First-principles data

Calculations on the La-Ni-In-Pb compound La₂Ni₄InPb [Pmm2, no. 25] ((1+1) SL) with r²SCAN yield a ΔE_f of -0.41 eV/atom.